compound; symmetry; system; functional; remark; defect formation energy [eV]
TaSiAs; P4/nmm; neutral Si-on-Ta antisite, 24-atom cell, from the pure elements; MACE-MPA-0 (machine-learned potential); -; 3.29
Pt2Te3; #12; neutral platinum interstitial (Pt_i), 30-atom cell, Pt-rich; SCAN; doubtful: it includes the strain energy of another functional's geometry; 0.86
HfSnO4; #65; neutral oxygen vacancy defect (v_O) (next to 2 Hf and 1 Sn), 24-atom cell, from the pure elements; MACE-MPA-0 (machine-learned potential); -; 4.96
PtPdSi2; P21/m; neutral Si vacancy (site 1 of 2), 32-atom cell, from the pure elements; rev-vdW-DF2; -; 1.04
Ge5Si7; P3m1; neutral Ge vacancy (site 4 of 5), 36-atom cell, Si-rich; DFT-LDA; doubtful: it includes the strain energy of another functional's geometry; 3.38
GaAlN2; #156; neutral gallium vacancy defect (v_Ga) (site 3 of 3), 48-atom cell, from the pure elements; SevenNet-l3i5 (machine-learned potential); -; 6.99
Li4PbSe2I2; #123; neutral lead antisite on the iodine site (Pb_I) (4-fold site), 36-atom cell, from the pure elements; PET-OMat-S (machine-learned potential); -; 2.48
InGaPAs; #160; neutral indium vacancy defect (v_In), 28-atom cell, from the pure elements; SCAN; doubtful: it includes the strain energy of another functional's geometry; 2.99
Sn3CuO4; P4mm; neutral O vacancy (next to 2 Cu), 32-atom cell, from the pure elements; DFT-LDA; doubtful: it includes the strain energy of another functional's geometry; 3.18
PtSeTe; P3m1; neutral Se vacancy, 27-atom cell, from the pure elements; optB88-vdW; doubtful: it includes the strain energy of another functional's geometry; 1.67
Li6O2ClBr; #123; neutral lithium vacancy defect (v_Li) (10-fold site), 30-atom cell, from the pure elements; AM05; -; 3.81
ScInN2; #166; neutral scandium antisite on the indium site (Sc_In), 28-atom cell, from the pure elements; DFT-LDA; doubtful: it includes the strain energy of another functional's geometry; -4.57
Mg6As2BiSb; #5; neutral antimony antisite on the arsenic site (Sb_As) (site 1 of 2), 30-atom cell, from the pure elements; r2SCAN meta-GGA; doubtful: it includes the strain energy of another functional's geometry; 0.64
SnP3; R-3m; neutral P vacancy, 32-atom cell, Sn-rich; DFT (PBEsol); -; 1.20
InGa2As3; #8; neutral gallium vacancy defect (v_Ga), 30-atom cell, from the pure elements; PET-MAD-S 1.6 (machine-learned potential); -; 3.66
vysotskite (PdS); -; neutral palladium vacancy defect (v_Pd) (site 2 of 3), 32-atom cell, Pd-rich; WC; doubtful: it includes the strain energy of another functional's geometry; 2.46